First-principles data

[r2SCAN ΔSCF on r2SCAN+rVV10 geometries] pristine β-Si₃N₄(0001), Si atom (bonded to H and 3 N, and to N of the surface) of intact adsorbed SiH(NMe2)3, coverage 0.67 per nm² (remark: its lab check passed, but had no case like this; the surface is metastable, as it has a lower form; at best metastable, as a reacted form is lower): Si 2p3/2 core ionization energy (relative to the vacuum level of the surface with no adsorbate, calibrated using one experimental peak) = 108.08 eV, ΔBE(Si 2p3/2) vs. the substrate peak = 1.27 eV, Si 2p3/2 initial-state shift vs. the substrate line = 1.26 eV, ΔBE_final(Si 2p3/2) vs. substrate peak = 0.01 eV
[HISS] O-for-N substitution at an N dangling-bond site back-bonded to two Si, near the Si₂N₂O/Si(001) interface, 0.4 Å into the amorphous Si2N2O from interface 1 (remark: one site in one model; not checked against measurements): passivation ΔE referenced to molecular O₂ and N₂, midgap Fermi level of Si, negative if exothermic = -3.29 eV
[transition-state theory on r2SCAN+rVV10 with PBEsol's prefactor] a single Zr adatom at a B step (with a triangular microfacet) of Hf(0001) (remark: this method missed its lab check on barriers; the slab's magnetism may be an artefact): hopping rate per path along the step edge, at its foot, at 25 °C = 4.5e+10 s⁻¹
[r2SCAN on HSE06 geometries] alpha-alumina, oxygen-yttrium pair (Oᵢ–Y_Al), charge -1, spin 1/2, about C1 symmetry, nucleus: O with 3 Al at 1.79 to 1.90 Å and 1 Y at 2.11 Å, 3.86 Å from the atom with the most spin (remark: this charge is never the stable one; in a test radical the isotropic part was over 25% off the all-electron value): isotropic ¹⁷O hyperfine constant A_iso = -13.1 MHz, A_dip(¹⁷O) (A∥ = A_iso + 2A_dip) = -6.52 MHz
[ωB97X-D3(BJ)] gaseous TiCl4(thf)⁻, doublet, anion of: tetrachloro(tetrahydrofuran)titanium: largest Cl–Ti–O bond angle = 176 degrees
[r2SCAN+rVV10] Mg and Si co-doped wurtzite AlN (8.33% and 8.33% of cation sites, respectively), (0001) film at +2% biaxial strain, one quasi-random Al40Mg4Si4N48 cell, uniform polarization reversal through the layered hexagonal structure: V‡ per cation site = 18.71 Å³, c/a ratio in the transition-state geometry = 1.354, computed band-gap energy (at the transition state) = 3.8 eV
[rev-vdW-DF2] Si₂H₆* → 2 SiH₃* at the Si-terminated Mo₃Si(110) surface covered beforehand by 3.7 PF₃ per square nanometre, 1.35 nm² cell (remark: not checked against measurements; the layer rearranges into a higher form than its reference, and a lower one may exist): ΔE_rxn (species adsorbed separately) = -0.57 eV
[hybrid DFT (HSE06)] Al8SbAs7 (F-43m), Ta on Al's site, an ordered alloy, on the 16e site with 4 As neighbours at a mean 2.48 Å: ZPL (e⁻ capture at q = +1) = 0.95 eV, lattice reorganization energy λ (e⁻ capture, initial q = +1) = 0.12 eV, avg. phonon energy (e⁻ capture at q = +1) = 38 meV, lower-bound estimate of the Huang–Rhys parameter S for electron trapping in charge state +1 = 3.2, classical energy barrier to non-radiative electron capture by the defect in charge state +1 = 1.43 eV, luminescence peak if a centre of charge +1 captures an electron radiatively = 0.83 eV
[DFT (r2SCAN)] a-InZnO (In:Zn = 1:3), O atom (bonded to 1 In and 3 Zn; 3.87 Å from the defect) at an O vacancy holding two H (charge 0; as two H on metals; the missing O was bonded to 1 In and 3 Zn; nearest metals In at 2.0 Å, Zn at 2.1 Å, Zn at 2.1 Å, Zn at 2.3 Å and In at 3.3 Å) (remark: not checked against measurements; a learned potential made the glass; with the core hole its sign may differ): O 1s binding energy shift without final-state effects, relative to the O average in the defect-free film = 0.02 eV, O 1s BE shift (initial state only, same atom, defective minus pristine) = -0.17 eV
[r2SCAN on r2SCAN+rVV10 geometries] adsorbate-free Pt (111) facet, C atom (in CH3; bonded to 3 H, and to Pt of the surface) of the adsorbed product of the step InMe3 → InMe2* + Me*, coverage 0.94 per nm² (remark: the program warned about the relaxation's electronic state; the product may have lower forms): net Bader charge of the carbon atom in the ground state = -0.13 e, atoms-in-molecules (AIM) charge on C with the core vacancy present and its charge counted = -1.06 e, extra electrons in the adsorbate's Bader volumes with the core hole relative to the ground state (overestimate of charge transfer) = 0.78
[DFT (r2SCAN)] In₂O₃ (cubic, Ia-3) with a substitutional Ti content of 4.8×10²⁰/cm³ (1.56% of In lattice sites), periodic array of neutral dopants, site beside 6 O, at the undoped r2SCAN lattice, site symmetry 2, no spin-orbit coupling (remark: not checked against measurements; another form is close in energy, and other methods may prefer it): Fermi-surface band velocity as a fraction of the undoped band's, corrected for folding by the dopant superlattice = 0.97, retained spectral weight (unfolded band, Fermi surface) = 98 %, Ti-derived fraction of the band at the Fermi level EF = 0.8 %, band weight on replaced host atom (undoped, at FS) = 0.9 %
[DFT (r2SCAN)] MgZnO₂, Pmc2₁ phase, with 6.25% of Zn replaced by Mo (1.3 × 10^21 cm^-3), ordered alloy, periodic array of neutral dopants, at the undoped r2SCAN lattice, third-lowest competing form, site symmetry m (remark: not checked against measurements): total-energy difference relative to the preferred form with 1 site symmetry = 0.29 eV, mean Mo nearest-neighbour bond length = 2.038 Å, shortest Mo nearest-neighbor distance = 1.970 Å, longest bond distance from Mo to its first coordination shell = 2.154 Å, shift of Mo away from its nominal lattice site = 0.35 Å, magnetic moment per dopant atom = 1.03 μ_B
[DFT (r2SCAN)] cubic gallium arsenide (F4̄3m, No. 216), N substituting for As at the Ga core of a 90° Shockley partial, Burgers vector 1/6⟨112⟩, line along ⟨110⟩, glide plane (111), core structure: glide set, with the double-period reconstruction, one defect per 16.0 Å of line (remark: this method missed its lab check in Si): binding energy to the dislocation in charge state 0 (positive = attractive) = 0.59 eV
[HSE06 on r2SCAN geometries] a-InGaO (In:Ga = 1:2), Ga atom (bonded to 5 O at 1.90 to 2.00 Å), defect-free, quenched sample 3 (remark: such values missed their lab check; a learned potential made the glass): nuclear quadrupole coupling constant C_Q of ⁷¹Ga = 13.8 MHz
[RPBE ΔSCF on r2SCAN+rVV10 geometries] adsorbate-free Ta (110) facet, surface Ta atom (bonded to 9 Ta, and to N of the adsorbate; 0.1 Å above the adsorbate-free surface's top heavy atom) beside reacted NO (split into N (on Ta) and O (on Ta)), coverage 0.81 per nm² (remark: other products may be lower): Ta 4f7/2 BE (vs. EF, one-point calibration to experiment) = 22.02 eV, ΔBE(Ta 4f7/2) vs. the substrate peak = 0.45 eV
[PBEsol on r2SCAN geometries] orthorhombic molybdenum mononitride (Pnma, No. 62), solute K atoms, rich limits set by the pure elements or spontaneous vacancies, ignoring other compounds (remark: the same calculation in r2SCAN missed its lab check; the perfect host can distort, which makes this less sure; this route is in doubt): Mo-rich equilibrium activation enthalpy of diffusion via V_Mo, with its most stable site as the zero of energy = 3.59 eV, activation energy for Mo-vacancy-mediated diffusion at equilibrium under N-rich conditions, referenced to the most stable site = 2.52 eV
[DFT (r2SCAN)] a-InZnO (In:Zn = 2:1), H atom (neighbours Zn at 1.82 Å (which has 4 O), In at 1.98 Å (5 O); nearest O at 2.27 and 2.45 Å; H at 1.260 Å) at two interstitial H from a split H2 (charge 0; as one H on metal and a hydroxyl; the metals nearest to either H are Zn at 1.8 Å, In at 2.0 Å, Zn at 2.5 Å, In at 2.6 Å and In at 2.6 Å) (remark: such values missed their lab check, which had only other elements; a learned potential made the glass): ²H quadrupolar coupling constant (C_Q) = -0.031 MHz, η (EFG) = 0.40
[hybrid DFT (HSE06)] cubic Al₃InAs₄ (P4̄3m, No. 215), indium-site germanium (Ge_In), an ordered alloy (remark: a lower state may be missing; a further charge may be stable; this method missed its lab check): most positive stable charge state = 1 e
[r2SCAN+rVV10] one Br atom on free-standing graphene with a divacancy rebuilt as three pentagons and three heptagons, at the transition state for passing through (remark: bonds of the sheet break open): distance from the midplane of the sheet = 0.08 Å, Bader charge on Br = 0.56 e, Br magnetic moment integrated in the PAW sphere = 0.02 μ_B, closest Br···C contact distance between guest and sheet = 1.91 Å, maximal single-atom displacement in the host sheet = 1.09 Å, total spin moment Ms = 1 μ_B
[HSE06-D3(BJ)//r2SCAN+rVV10] β-ZrF4(100) with one added ZrF4 unit, reaction Zr* + F* + H2(g) → ZrH* + HF(g) at the added Zr atom (originally bonded to 6 F), 1.54 nm² cell (remark: not checked against measurements): ligand-uptake reaction energy = 2.02 eV
[RPBE on r2SCAN geometries] Bi-for-Ru substitution in amorphous Ru₇₂B₂₈, mean over sites (remark: not checked against measurements; a learned potential made the glass): substitutional formation energy referenced to bulk Bi and bulk Ru = 2.10 eV
[RPBE//rev-vdW-DF2] CH₃ adsorbed on the Co/Si-terminated (100) surface of CoSi at an acetylacetonate precoverage of 2.6 nm⁻², 1.56 nm² cell, acac: acetylacetonate (remark: the same calculation in rev-vdW-DF2 missed its lab check on clean surfaces): adsorption energy (negative values indicate binding) = -0.85 eV
[LAK with a full core hole on r2SCAN geometries] glassy Ga₂O₃, O atom (neighbours Ga at 1.86 Å (which has 5 O), Ga at 1.88 Å (4 O), Ga at 2.01 Å (4 O); 2.1 Å from the defect) at an O vacancy (charge +2; the missing O was bonded to 3 Ga; nearest metals Ga at 1.9 Å, Ga at 2.2 Å, Ga at 2.9 Å, Ga at 3.0 Å and Ga at 3.2 Å) (remark: such values missed their lab check; a learned potential made the glass; includes a lasting rearrangement of the glass): O K-edge absorption onset shift relative to the same atom without the defect = 0.22 eV, O K-edge absorption centroid shift relative to the same atom without the defect = -0.15 eV
[RPBE on r2SCAN geometries] hexagonal molybdenum monocarbide (P6̄m2, No. 187), solute Pt atoms, rich limits set by the pure elements or spontaneous vacancies, ignoring other compounds (remark: not checked against measurements): equilibrium interstitial diffusion activation energy Q in the Mo-rich limit, measured from its lowest-energy site = 8.39 eV, equilibrium interstitial diffusion activation energy Q in the C-rich limit, measured from its lowest-energy site = 8.76 eV
[r2SCAN-D4/SMD//B3LYP-D4] SiON wet-etch step in which H₃PO₄ and H₃O⁺ jointly cleave the Si-O bond of the model cluster Si(NH₂)₂(OH)-OSiH₃ in water, 3 further explicit waters, etchant at 1 mol/L, its parts already together, associative path (remark: this method missed its lab check): Gibbs energy of the eighth transition state relative to the separated reactants (Si-O breaks, 25 °C) = -37.5 kJ/mol, relative Gibbs energy of the post-reaction complex (25 °C, separated reactants as zero) = -79.0 kJ mol⁻¹
[optB88-vdW//rev-vdW-DF2] surface reaction HI_ad → H_ad + I_ad on Rh(111) in the presence of 11.9 preadsorbed F per nm², 1.01 nm² cell (remark: not checked against measurements; an adsorbed state may be short-lived): ΔE_rxn (species adsorbed separately) = -0.44 eV
[hybrid DFT (HSE06)] A-lanthanum oxide, vacancy-germanium pair (V_La–Ge_La), charge -1, spin 1/2, about C1 symmetry, nucleus: La with 7 O at 2.35 to 2.69 Å, 2.69 Å from the atom with the most spin (remark: this charge is never the stable one): local spin population from Voronoi analysis = -0.005 electrons, p-projected spin magnetization within the atom's PAW sphere = -0.001 electrons, d-orbital spin population in the atom's PAW sphere = -0.002 electrons, f component of the site's PAW-sphere spin magnetisation = -0.001 electrons
[hybrid DFT (HSE06)] monoclinic hafnium oxide (P2₁/c, No. 14), yttrium-tungsten pair (Y_Hf–W_Hf), in its lowest form at each charge (remark: the supercell may bias an open shell's anisotropy; not checked against measurements): rate of change of formation energy with (001) in-plane biaxial tensile strain at charge 0 = -29 meV/%, dE_f/dε (uniaxial stress ∥ [100], tensile ε > 0, q = 0) = -14 meV/%
[TASK on r2SCAN geometries] GaN (P63mc) with In on 1.39% of the Ga sites (6.1×10²⁰ cm⁻³), periodic array of neutral dopants, at the undoped r2SCAN lattice, no spin-orbit coupling (remark: not checked against measurements): VBM shift upon doping, with host-core alignment = 0.005 eV, VBM spectral weight = 99 %, proportion of the VBM wavefunction residing on In = 0.5 %, EC(doped) − EC(undoped) with the host cores aligned = -0.021 eV, CBM spectral weight = 100 %, CBM weight on In = 1.1 %
[DFT (r2SCAN)] amorphous In-Ga oxide (In:Ga = 1:1), O atom (bonded to 1 In and 2 Ga at 1.82 to 2.09 Å), defect-free, quenched sample 6 (remark: such values missed their lab check; a learned potential made the glass): ¹⁷O C_Q = 5.08 MHz, η (EFG) = 0.23
[hybrid DFT (HSE06)] magnesium oxide, magnesium-site gallium (Ga_Mg), charge 0, spin 1/2, about Oh symmetry, nucleus: Mg with 6 O at 2.10 to 2.11 Å, 5.16 Å from the atom with the most spin, mean of 24 alike (remark: this charge is never the stable one; the isotropic part lacks core polarization): ²⁵Mg principal hyperfine coupling constant of smallest magnitude = -0.46 MHz, principal value of A(²⁵Mg) with the second-largest magnitude = -0.47 MHz, largest-magnitude ²⁵Mg A-tensor eigenvalue = -0.56 MHz
[TASK on r2SCAN geometries] heavily doped ZnTe (F-43m) with 3.12% substitution of Te by I ([I] = 5.6×10²⁰ cm⁻³), periodic array of neutral dopants, at the undoped r2SCAN+rVV10 lattice, no spin-orbit coupling (remark: the same calculation in HSE06 missed its lab check; the sampled k-points may miss some valleys): EF − EV = 3.099 eV, increase in the optical gap ΔEg,opt = 0.514 eV, optical (conductivity) effective mass of electrons = 0.279 m0, bare plasma energy = 1.66 eV